Simulation summary

formula	space group	method	remark	enthalpy of formation [eV per atom]
ScSbSeTe2	R-3m, no. 166	PET-OMat-S (machine-learned potential)	doubtful: it includes the strain energy of another functional's geometry	-0.75